First-principles data

formula & symmetry & case & functional & remark & result \\
\hline
SnGe$_3$Se$_2$Te$_2$ & R3m & - & HSE & doubtful: it includes the strain energy of another functional's geometry & E$_{form}$ -0.16 eV atom⁻¹ \\
RbCdP & P$\bar{6}$m2 & - & r²SCAN & doubtful: two programs disagree under PBEsol & lattice thermal conductivity (κ$_{xx}$ + κ$_{yy}$ + κ$_{zz}$)/3 at 300 K 2.340 W/m-K; lattice thermal conductivity perpendicular to the c axis at 300 K 2.836 W/m-K; c-axis lattice thermal conductivity at 300 K 1.349 W/m-K; Tr(κ$_L$)/3 at 300 K with zero isotopic mass variance 2.369 W/m-K \\
In$_2$BiSbSe$_4$ & P2/m & +1.6% biaxial strain in the (001) plane & r²SCAN & - & lattice parameter a 7.462 Å; b 4.306 Å; cell length c 7.438 Å; ρ 6.458 g/cm3; mean nearest-neighbour distance 2.999 Å; shortest Bi–neighbor distance in the first coordination shell 2.992 Å \\
WMoO$_6$ & R3m & - & AM05 & - & m$_e$* 0.89 m_0 \\